Simulation summary

orthorhombic ordered Mg0.25Zn0.75S0.75Te0.25 [Amm2]; DFT (r2SCAN); cell volume per atom 22.5 Å3/atom
tetragonal ZrFe2Si2 [I4/mmm]; SevenNet-l3i5 (machine-learned potential) (remark: without LO-TO splitting); maximum zone-center phonon frequency (no LO-TO splitting) 432 cm-1
hexagonal LaCuSi [P63/mmc], uniaxial strain ∥ [11-20]: -4.5%; DFT (r2SCAN) (remark: without LO-TO splitting); maximum zone-center phonon frequency (no LO-TO splitting) 308 cm-1
BaMg2AgZn [I4mm]; DFT (PBEsol); in-plane ρ_0 × λ (⊥ c) 12.47 10⁻¹⁶ Ω m²; ρ_0λ along c 15.07 10⁻¹⁶ Ω m²; Poisson's ratio (Voigt–Reuss–Hill average) 0.379
rhombohedral Y3Sc2Al2N7 [R-3m]; r2SCAN+D3(BJ)-ATM; formation energy per atom -1.76 eV atom⁻¹
Al5N2P3 [R3m], -1.6% uniaxial strain along [11-20]; DFT (r2SCAN); lowest zone-center optical phonon frequency (negative if imaginary) 77.75 cm-1
CsSrBiBr6 [P312]; CAM-B3LYP; calculated E_g^dir 7.157 eV
orthorhombic YTiB4 [Immm], in the YZrB4 lattice; DFT (r2SCAN); λ_e-ph 0.346; electron MFP at 300 K 8.610 nm
BiSbSe3 [Pmn21]; SevenNet-0+D3(BJ) (machine-learned potential) (remark: without LO-TO splitting); maximum zone-center phonon frequency (no LO-TO splitting) 186 cm-1
rock-salt ZnO [Fm-3m], +0.5% uniaxial strain along [001]; DFT (PBEsol); calculated E_gap 0.79 eV [lab value: unstrained ZnO (P63mc): band gap 3.2 eV (bulk)]
tetragonal YAuNiGe2 [I-4m2], in the YCuNiGe2 lattice; HSE03; calculated E_gap 0.00 eV
SrCd5Se6 [C2/m]; DFT (PBEsol); polycrystalline shear modulus in the Voigt-Reuss-Hill approximation 28.52 GPa; E_VRH 74.06 GPa; maximum phonon frequency at Γ (simulation cell) 183.9 cm-1; Poisson's ratio (Voigt–Reuss–Hill average) 0.298; longitudinal wave velocity of the polycrystalline aggregate 3.872 km/s; polycrystalline shear wave velocity 2.075 km/s